DFT results

crystal; space group; method; bulk modulus [GPa]
Cd3Hg3S2Se4; P3m1; PET-OMat-S (machine-learned potential); 45